compound, space group, system, method, remark, surface energy [J m-2]
Sc-Ag-Ga compound ScAgGa, "Immm, No. 71", "(100) slab, 4.5 Å thin film", HISS, doubtful: it includes the strain energy of another functional's geometry, 1.3